Calculated properties

1. tetragonal copper aluminum ditelluride (space group P-4m2, No. 115): SCAN+rVV10 volume 27 Å³ per atom
2. RbAuO2 (space group C2/m), on the lattice of KAuO2: HSE06+BSE median energy of the optical transitions 7.460 eV
3. orthorhombic Cd1 Cu2 S2 Sn1 Te2 (space group Fmm2, No. 42): r2SCAN+D3(BJ) formation energy -0.4 eV per atom
4. tetragonal Ge1 S1 Sc1 (space group P4/nmm, No. 129), with the lattice vectors of YGeS: r2SCAN meta-GGA resistivity times mean free path, ρλ (along c) 105.8 10⁻¹⁶ Ω m²
5. monoclinic Ga1 In1 Sb2 Se2 (space group Pm, No. 6): r2SCAN+D3(BJ) volume 31 Å³ per atom
6. TiTaCo2Si2 (space group Amm2), -3.6% biaxial strain in the (010) plane: HSE06 hybrid DFT lowest optical phonon at the zone centre (negative if imaginary) 104.6 cm⁻¹
7. tetragonal Nb1 W3 (space group P4/mmm, No. 123): PET-MAD-S 1.6 (machine-learned potential) (remark: without LO-TO splitting) highest zone-center phonon 229 cm⁻¹
8. tetragonal In1 Mg1 Ni2 (space group P4/mmm, No. 123): PBEsol+DMFT largest lasting moment of a d shell in the paramagnet 0.071 μB, largest instantaneous moment of a d shell 0.908 μB, mass enhancement of the quasiparticles 1.293
9. orthorhombic Ga1 Nb1 Ni2 (space group Immm, No. 71): HISS volume 13 Å³ per atom
10. hexagonal Cd3 S1 Te2 (space group P63mc, No. 186): r2SCAN meta-GGA lowest optical phonon at the zone centre (negative if imaginary) 18.94 cm⁻¹, mean lattice thermal conductivity at 300 K 3.398 W/(m K), lattice thermal conductivity across the c axis at 300 K 3.633 W/(m K), lattice thermal conductivity along the c axis at 300 K 2.930 W/(m K), mean lattice thermal conductivity at 300 K with a single isotope of each element 3.436 W/(m K)
11. cubic Cu1 S8 Sc5 (space group F-43m, No. 216): B1WC theoretical smallest direct gap 2.106 eV
12. monoclinic Ca1 Ge4 O9 (space group C2, No. 5), +1% (010) biaxial strain: r2SCAN meta-GGA energy relative to the unstrained cell 1.777 meV/atom, mean in-plane stress, positive in tension 2.332 GPa
13. monoclinic Al4 Cu1 Pd3 Zr4 (space group P2/m, No. 10): optB88-vdW (remark: doubtful: a missing or small moment may come from starting with too little spin, or none) density of states within about 0.4 eV of the Fermi level 0.995 states/eV per atom, largest spin moment on one atom 0.000 μB
14. hexagonal Ge1 Mn2 (space group P63/mmc, No. 194), +0.5% (0001) biaxial strain: DFT-LDA density of states within about 0.2 eV of the Fermi level 1.015 states/eV per atom, spin polarisation near the Fermi level -27.70 %, largest spin moment on one atom 2.658 μB
15. orthorhombic Cu3 Hf1 S2 Se2 (space group Cmm2, No. 35): DFT-LDA density of states within about 0.4 eV of the Fermi level 0.692 states/eV per atom
16. tetragonal Ge1 Sb1 V1 (space group I4mm, No. 107): PET-OMAD-S (machine-learned potential) formation energy 0.0 eV per atom